First-principles data

AlKB₁₄ (Imma) by HSE06 -> calculated band-gap energy 2.8 eV
ordered MnSe₁.₅S₀.₅ (Pm) by HSE06 -> calculated band-gap energy 0.0 eV
Tl2PdCl6 (Fm-3m) by HSE06 -> calculated band-gap energy 1.7 eV
NaTlUBr6 (P-31c) by HSE06 -> calculated band-gap energy 2.8 eV
RhNiNaCl₆ (P3̄1c) by r²SCAN+U -> calculated band-gap energy 2.2 eV
Ca₃La₃B₅O₁₅ (P6₃mc) by HSE06 -> calculated band-gap energy 6.5 eV
Zr₂CrSrN₄ (Cmcm) by r2SCAN -> calculated band-gap energy 0.0 eV
Rb3Ca2NpO6 (C2/m) by HSE06 -> calculated band-gap energy 3.1 eV
TiAu₂Te₃ (C2/m) by r²SCAN+rVV10 -> calculated band-gap energy 0.1 eV
SnAlLiO₄ (Imma) by HSE06 -> calculated band-gap energy 4.9 eV
RbLiGeF6 (P312) by HSE06 -> calculated band-gap energy 8.7 eV
SnZr₄S₈ (R3̄m) by HSE06 -> calculated band-gap energy 0.0 eV